DFT results

* HfO2 [Pca21], Al on Hf's site, net spin 1 μB at charge 0 and 0 μB at charge -1: DD-r2SCAN (remark: the same atoms are lower as another defect; the carrier changes its orbital on the way; such barriers missed their lab check, and real ones can be far lower) Eb (Marcus), hole capture, q = -1 0.00 eV
* diamond (carbon), substitutional silver (AgC), overall spin moment 1 μB when the defect charge is +2, 2 μB when it is +1: HISS (remark: the spin is unsure; the carrier changes its orbital on the way; such barriers missed their lab check, and real ones can be far lower) Eb (Marcus), hole capture, q = +1 0.10 eV